Ba3As4 in Fdd2 by r²SCAN+rVV10 and r²SCAN -> elastic constant C11 60.1 GPa, elastic constant C12 26.3 GPa, elastic constant C13 20.8 GPa, elastic constant C22 59.1 GPa, elastic constant C23 25.6 GPa, elastic constant C33 70.7 GPa
AlYO3 in Pmc2_1 by r²SCAN -> k²_max (thickness-shear mode) 15.8 %, largest effective transverse piezoelectric coefficient of a clamped film 2.14 C/m², maximum energy harvesting figure of merit 27.4 GPa
stannite-type CdCu2SiTe4 by r²SCAN+rVV10 -> orientation-averaged linear CTE (1300 K) 9.3 10⁻⁶/K
Y2Cs3Br9 in R-3c, T/K = 300 by r²SCAN+rVV10 -> cubic anharmonicity of the forces at classical thermal amplitudes as a percentage of the harmonic term 24, four-phonon percentage of the total scattering rate of heat-carrying phonons 22, coherences' conductivity κC as a percentage of total lattice thermal conductivity 39